bare Ru(0001), HfCl4 adsorbed on a full inhibitor layer of 2,2,6,6-tetramethyl-3,5-heptanedione (enol) (bound by Hthd → C11H19O2* + ½ H2; 1.9 per nm²), 1.57 nm² cell, gas at 10 Pa
functional: transition-state theory on r2SCAN+rVV10
remark: not checked against measurements; with estimated vibrations
log10 of the equilibrium fractional coverage by the intact molecule, ignoring reactions (250 °C): -8.5

amorphous Si3N4 with 4.3 NH2 and 4.3 NH per nm², tricarbonyl(cycloheptatriene)molybdenum adsorbed, 1.16 nm² cell, gas at 10 Pa
functional: transition-state theory on optB88-vdW//r2SCAN+rVV10
remark: not checked against measurements; one patch of a glass that a learned potential made; the slab has a lower form
log10 of the equilibrium fractional coverage by the intact molecule, ignoring reactions (250 °C): -5.1

bare W(110), hexamethyldisilazane adsorbed, 1.13 nm² cell, gas at 10 Pa
functional: transition-state theory on rev-vdW-DF2//r2SCAN+rVV10
remark: this method missed its lab check on desorption
log10 of the equilibrium fractional coverage by the intact molecule, ignoring reactions (250 °C): -8.3

pristine Mo(110), Mo(CO)6 adsorbed on a full inhibitor layer of 1,3-dimethylimidazol-2-ylidene (bound by IMe → C5H7N2* + ½ H2; 2.6 per nm²), less one molecule per cell,, 1.54 nm² supercell, gas pressure 10 Pa
functional: transition-state theory on optB88-vdW//r2SCAN+rVV10
remark: not checked against measurements; with estimated vibrations
log10 of the equilibrium fractional coverage by the intact molecule, ignoring reactions (250 °C): -8.4

OH-terminated a-MoO₃ (4.1 OH/nm²) as a model for molybdenum native oxide, tetrakis(dimethylamido)hafnium adsorbed on a full inhibitor layer of (dimethylamino)trimethylsilane (bound by SiMe3(NMe2) + H* → SiC3H9* + C2H7N; 2.7 per nm²), 1.46 nm² supercell, gas pressure 10 Pa
functional: transition-state theory on optB88-vdW//r2SCAN+rVV10
remark: not checked against measurements; one patch of a glass that a learned potential made; with estimated vibrations
log10 of the equilibrium fractional coverage by the intact molecule, ignoring reactions (250 °C): -5.7

a-SiO₂ in the dried state (surface concentration of free OH: 1.4/nm²) with Si sites that are strained and exposed, Si2H6 adsorbed, 1.45 nm² supercell, gas pressure 10 Pa
functional: transition-state theory on r2SCAN+rVV10
remark: not checked against measurements; a lower, reacted state exists; one patch of a glass that a learned potential made; the slab has a lower form
log10 of the equilibrium fractional coverage by the intact molecule, ignoring reactions (250 °C): -7.4

amorphous HfO2 with 6.7 OH per nm², (cyclopentadienyl)tris(dimethylamido)hafnium adsorbed on a full inhibitor layer of hexanethiol (bound by HexSH + OH* → C6H13S* + H2O; 4.2 per nm²), 1.19 nm² cell, gas at 10 Pa
functional: transition-state theory on rev-vdW-DF2//r2SCAN+rVV10
remark: not checked against measurements; one patch of a glass that a learned potential made; with estimated vibrations
log10 of the equilibrium fractional coverage by the intact molecule, ignoring reactions (250 °C): -9.9

θ-TaN(0001), with a full layer of NH in the places of the next N, butanethiol adsorbed, 0.89 nm² supercell, gas pressure 10 Pa
functional: transition-state theory on r2SCAN+rVV10
remark: not checked against measurements; a structure isn't fully relaxed
log10 of the equilibrium fractional coverage by the intact molecule, ignoring reactions (250 °C): -7.8

amorphous TiO₂ with 4.1 OH/nm², MoCl5 adsorbed on a full inhibitor layer of aniline (bound by aniline + OH* → C6H6N* + H2O; 2.7 per nm²), less one molecule per cell,, 1.46 nm² supercell, gas pressure 10 Pa
functional: transition-state theory on optB88-vdW//r2SCAN+rVV10
remark: not checked against measurements; one patch of a glass that a learned potential made; with estimated vibrations
log10 of the equilibrium fractional coverage by the intact molecule, ignoring reactions (400 °C): -1.5

bare (100) face of TiN, MoF6 adsorbed on a full inhibitor layer of butanal (bound by butanal → C4H7O* + ½ H2; 5.6 per nm²), less one molecule per cell,, 1.78 nm² supercell, gas pressure 10 Pa
functional: transition-state theory on r2SCAN+rVV10
remark: not checked against measurements; with estimated vibrations
log10 of the equilibrium fractional coverage by the intact molecule, ignoring reactions (400 °C): 0.0

Cu₂O(100) with 5.6 bridging OH/nm² (model of native copper oxide), (1-ethyl-1,4-cyclohexadiene)(ethylbenzene)ruthenium adsorbed, 1.43 nm² supercell, gas pressure 10 Pa
functional: transition-state theory on rev-vdW-DF2//r2SCAN+rVV10
remark: not checked against measurements; crowded by its periodic images
log10 of the equilibrium fractional coverage by the intact molecule, ignoring reactions (250 °C): -6.8

amorphous Ta₂O₅ with 4.7 OH/nm², tricarbonyl(trimethylenemethane)ruthenium adsorbed on a full inhibitor layer of butanethiol (bound by BuSH + OH* → C4H9S* + H2O; 3.1 per nm²), 1.27 nm² supercell, gas pressure 10 Pa
functional: transition-state theory on optB88-vdW//r2SCAN+rVV10
remark: not checked against measurements; one patch of a glass that a learned potential made; the slab has a lower form; with estimated vibrations
log10 of the equilibrium fractional coverage by the intact molecule, ignoring reactions (250 °C): -6.3

pristine Cu(111), tetrakis(dimethylamido)hafnium adsorbed on a full inhibitor layer of butanethiol (bound by BuSH → C4H9S* + ½ H2; 6.1 per nm²), 1.48 nm² supercell, gas pressure 10 Pa
functional: transition-state theory on rev-vdW-DF2//r2SCAN+rVV10
remark: not checked against measurements; with estimated vibrations
log10 of the equilibrium fractional coverage by the intact molecule, ignoring reactions (250 °C): -11.8

amorphous Al2O3 with 7.2 OH per nm², MoO2Cl2 adsorbed on a full inhibitor layer of benzenethiol (bound by PhSH + OH* → C6H5S* + H2O; 2.7 per nm²), 1.11 nm² cell, gas at 10 Pa
functional: transition-state theory on r2SCAN+rVV10
remark: not checked against measurements; one patch of a glass that a learned potential made; the slab has a lower form; with estimated vibrations
log10 of the equilibrium fractional coverage by the intact molecule, ignoring reactions (400 °C): -5.2

SiC (4H polytype, (0001) surface, one OH bound to each top Si), aniline adsorbed, 0.98 nm² supercell, gas pressure 10 Pa
functional: transition-state theory on HSE06-D3(BJ)//r2SCAN+rVV10
remark: not checked against measurements; on the hexagonally stacked one of this polytype's two terraces
log10 of the equilibrium fractional coverage by the intact molecule, ignoring reactions (250 °C): -7.5

non-crystalline RuO₂ skin on Ru(0001) carrying 3.8 OH groups per nm² (native oxide of ruthenium, modelled), HfCl4 adsorbed on a full inhibitor layer of acetylacetone (enol) (bound by Hacac + OH* → C5H7O2* + H2O; 2.5 per nm²), 1.57 nm² supercell, gas pressure 10 Pa
functional: transition-state theory on rev-vdW-DF2//r2SCAN+rVV10
remark: not checked against measurements; its electronic state is in doubt; one patch of a glass that a learned potential made; with estimated vibrations
log10 of the equilibrium fractional coverage by the intact molecule, ignoring reactions (250 °C): -1.6